Calculated properties

H-covered Ge(100)-p(2×1) with all dimers doubly occupied (one H per dimer Ge), surface Ge atom (bonded to 3 Ge, and to O of the adsorbate; 0.1 Å below the adsorbate-free surface's top heavy atom) beside reacted O3 (turned into HO3 (with H from the slab, on Ge)), coverage 0.78 per nm² / r2SCAN ΔSCF on r2SCAN+rVV10 geometries (remark: a 3p hole stands in for the 3d one; other products may be lower) / Ge 3d5/2 core-level binding energy (CLBE, from the surface's pre-adsorption vacuum level, aligned to one measured peak) 34.12 eV / ΔBE(Ge 3d5/2) vs. the substrate peak 0.47 eV / initial-state component of the Ge 3d5/2 binding energy shift with respect to the substrate line 0.24 eV / Ge 3d5/2 core-level shift from the substrate line (final-state part only) 0.23 eV
gaseous OsOCl4, name: tetrachlorooxoosmium / binary-encounter-Bethe (BEB) theory on G0W0 levels//ωB97X-D3(BJ) (remark: not checked against measurements) / total electron ionization (EI) cross-section maximum 19.9 Å² / incident electron energy at maximum ionization cross section 73 eV
bare Ru(0001), one impact of a neutral 50 eV Ar atom, incident along the normal, on a line that passes 1.49 Å from Ru at the top and 1.54 Å from Ru at the top, slab at 0 K, at the moment of the greatest force on the projectile / DFT-r2SCAN (remark: not checked against measurements; one trajectory, not a mean) / E_pot relative to the resting slab plus the isolated projectile 21.23 eV
borosilicate glass with an atomic ratio B:Si = 4:15 (modeled as Si30B8O72), reaction Si-O + NH3 → Si-NH2 + H-O of one molecule with one Si-O bond, mean over 3 typical bonds / PBE0-D3(BJ) on r2SCAN+rVV10 geometries (remark: barely checked against measurements; the glass is a bond-switching model; probably about 0.2 eV too low, to judge by coupled cluster on molecules) / transition state energy E_TS (referenced to the free gas and pristine glass) 1.58 eV
amorphous In-Zn oxide (In:Zn = 1:1), O atom (bonded to 2 In and 2 Zn at 2.05 to 2.19 Å), defect-free, quenched sample 7 / DFT-r2SCAN (remark: such values missed their lab check; a learned potential made the glass) / ¹⁷O quadrupole coupling C_Q (eQV_zz/h) -1.08 MHz / EFG asymmetry parameter η 0.75
the reaction CH3F* → CH3* + F* on Si-terminated ZrSi2(021) (axes c < a < b) / harmonic transition-state theory on optB88-vdW//rev-vdW-DF2 (remark: the same calculation in rev-vdW-DF2 missed its lab check on barriers; a structure isn't fully relaxed) / log10 of the forward rate constant in s⁻¹ at 200 °C 6.1 / log10 of the forward rate constant in s⁻¹ at 300 °C 7.4 / log10 of the forward rate constant in s⁻¹ at 400 °C 8.4 / log₁₀(k_−1/s⁻¹), reverse step, per site with θ = 1 for each reacting adsorbate, T = 300 °C -14.8 / log10 of the reactive uptake coefficient per gas-surface collision at T = 300 °C -4.8
anatase titania, molybdenum incorporated on the titanium sublattice / DFT-HSE06 / nearest-neighbour Mo–O distance, charge state +2 1.87 Å / magnitude of the Mo displacement from its lattice site for defect charge +2 0.00 Å / nearest-neighbour Mo–O distance, charge state +1 1.83 Å / magnitude of the Mo displacement from its lattice site for defect charge +1 0.09 Å
gas-phase dissociative electron attachment e⁻ + Co(acac)(CO) → Co(acac)⁻ + CO, acac: acetylacetonato / r2SCAN-D4//ωB97X-D3(BJ) (remark: not checked against measurements) / thermochemical threshold E_th(0 K) 1.74 eV
amorphous InGaZnO_x (In/Ga/Zn molar ratio 2/3/1), O atom (bonded to 2 In and 1 Ga; 2.77 Å from the defect) at an O vacancy (charge 0; the missing O was bonded to 1 In, 1 Ga and 2 Zn; nearest metals Ga at 1.3 Å, Zn at 1.8 Å, Zn at 1.9 Å, In at 2.4 Å and In at 3.3 Å) / DFT-r2SCAN (remark: such values missed their lab check; a learned potential made the glass) / ¹⁷O quadrupole coupling C_Q (eQV_zz/h) 5.54 MHz / EFG asymmetry parameter η 0.17
transfer of one hydrogen atom from CH3CH(CH3)OH* to the surface, leaving CH3CH(CH2)OH*, on Rh(111) initially covered with 1.9 EtCp groups/nm², 1.57 nm² cell / optB88-vdW//rev-vdW-DF2 (remark: the same calculation in rev-vdW-DF2 missed its lab check on clean surfaces' barriers) / E_TS − E_IS, with the adsorbed reactant as initial state 0.90 eV
an O vacancy near the interface of amorphous Hf0.5Zr0.5O2 on amorphous SiO2, 0.3 Å into the amorphous Hf0.5Zr0.5O2 from interface 1, total charge 0, reaction: the O vacancy + H2 → 2 H on its cations / r2SCAN + harmonic transition-state theory (remark: one path at one site in one model; the H2 is bound to the site; only H's modes are counted; no tunnelling; not checked against measurements) / reverse H/D kinetic isotope effect at 125 °C 2.0 / reverse H/D kinetic isotope effect at 400 °C 1.6
protonolysis reaction SiH2F2(g) + H2(g) → SiH3F(g) + HF(g) / transition-state theory with Eckart tunneling on CCSD(T)//ωB97X-D3(BJ) (remark: the same calculation in ωB97M-V missed its lab check on rates) / log10 of the high-pressure-limit rate constant (cm³ molecule⁻¹ s⁻¹) at 100 °C -47.8 / log10 of the high-pressure-limit rate constant (cm³ molecule⁻¹ s⁻¹) at 200 °C -40.3 / log10 of the high-pressure-limit rate constant (cm³ molecule⁻¹ s⁻¹) at 300 °C -35.3 / log10 of the high-pressure-limit rate constant (cm³ molecule⁻¹ s⁻¹) at 400 °C -31.8